Q: What does DFT (r2SCAN) give for Mn3Ni4Cu2Ga3 [Immm, orthorhombic]?
A: The maximum local magnetic moment is 3.69 Bohr magnetons, the magnetization is 1.04 T, the absolute spin polarisation at the Fermi level is 11 % and the energy of the lowest non-ferromagnetic order relative to the ferromagnetic state is 35 meV per magnetic atom.

Q: What does the RPA on formation and cohesion (on PBEsol's orbitals) give for cubic perovskite BaZrO3 (remark: from hcp Zr)?
A: The RPA formation energy is -3.55 eV atom⁻¹.
As measured, BaZrO3 (Pm-3m) has a formation enthalpy of -1769 kJ/mol (cubic, 298 K).